| Compound | Symmetry | System | Functional | Remark | Result | measured |
|---|---|---|---|---|---|---|
| beta-magnesium molybdate | No. 12 | Zr<sub>Mo</sub> (site 1 of 2), sublattice concentration 1/4 | TASK | - | net spin moment of the cell 2 μB; largest spin moment on one atom 0.734 μB | - |
| Ga<sub>2</sub>In<sub>4</sub>P<sub>3</sub>Sb<sub>3</sub> | No. 1 | neutral v<sub>Ga</sub> (next to 3 P and 1 Sb), 36 atoms per supercell | HSE06 hybrid DFT | - | density of states within about 0.4 eV of the Fermi level 0.102 states/eV per atom | - |
| SnAg<sub>3</sub> | No. 139 | - | r2SCAN meta-GGA | - | energy of formation 0.04 eV per atom | SnAg3 (ε, Pmmn): formation enthalpy -16.7 kJ/mol (298 K, nominal composition Ag0.744Sn0.256, tin solution calorimetry) |
| (010)-oriented GaPdMg surface | No. 62 | d<sub>slab</sub> = 8.3 Å | GGA-PBEsol | - | surface energy 1.24 J/m² | - |
| Pb2SeTe | P2/m | Sb substituting for Se (site 2 of 2), 1 in 6 | TPSS | doubtful: it includes the strain energy of another functional's geometry | substitution energy 1.82 eV | - |
| LaPdAuAg | R3m | - | DFT-LDA | - | calculated band gap 0.00 eV | - |
| rhombohedral NdOF | R-3m | - | r2SCAN meta-GGA | - | calculated band gap 1.86 eV | - |
| B2 zirconium cobalt | - | - | MVS | not the ground state | calculated band gap 0.00 eV | - |